a-HfO$_{2}$ (6.7 OH/nm²), reaction Hf(NMe2)4 → HfC8H24N4(H)* (in which the surface's O-H bond parts, with what it took from the surface in brackets; Hf(NMe2)4 = tetrakis(dimethylamido)hafnium) at a full inhibitor layer of 1-octanethiol (bound by OctSH + OH* → C8H17S* + H2O; 4.2 per nm²), 1.19 nm² cell by rev-vdW-DF2//r²SCAN+rVV10 (remark: not checked against measurements; from a constrained structure, not a true saddle; one patch of a glass that a learned potential made) => transition-state energy referenced to the reactants at infinite separation 3.56 eV, barrier height measured from the adsorbed state 4.14 eV